First-principles data

crystal	space group	case	method	remark	result
orthorhombic In₃GaSe₄	Cmmm	uniaxial strain ε = -1.5% along [001]	r²SCAN+rVV10	-	density of states within about 0.2 eV of the Fermi level 0.352 states/eV per atom
GaAlNAs	Pmm2	+1.5% uniaxial strain along [100], other dimensions held	PBE	doubtful	density of states within about 0.2 eV of the Fermi level 0.142 states/eV per atom
monoclinic AgAl	Pm	under biaxial strain of +3% in the (001) plane	LDA	-	density of states within about 0.2 eV of the Fermi level 0.301 states/eV per atom
rhombohedral BiAlAsSb	R3m	-	PBEsol	-	density of states within about 0.2 eV of the Fermi level 0.515 states/eV per atom; mean Fermi velocity 9.684 10⁵ m/s
TiGePTe₂	-	isolated sheet	r2SCAN	-	density of states within about 0.2 eV of the Fermi level 0.369 states/eV per atom
A15 Cr₃Ge	-	-3% [110] uniaxial strain, lateral dimensions fixed	PBEsol	-	density of states within about 0.2 eV of the Fermi level 0.717 states/eV per atom; energy relative to the unstrained cell 15.46 meV/atom; uniaxial stress, positive in tension -14.78 GPa
monoclinic SnMoS₄	Cm	uniaxial strain ε = -0.8% along [010]	PBE+D3(BJ)	-	density of states within about 0.2 eV of the Fermi level 0.343 states/eV per atom; energy relative to the unstrained cell 0.516 meV/atom; uniaxial stress, positive in tension -0.981 GPa
D022 MoAl₃	-	-	r2SCAN	-	density of states within about 0.2 eV of the Fermi level 0.667 states/eV per atom; mean Fermi velocity 3.602 10⁵ m/s; elastic constant C11 168.9 GPa; elastic constant C12 195.7 GPa; elastic constant C13 86.45 GPa; elastic constant C33 278.8 GPa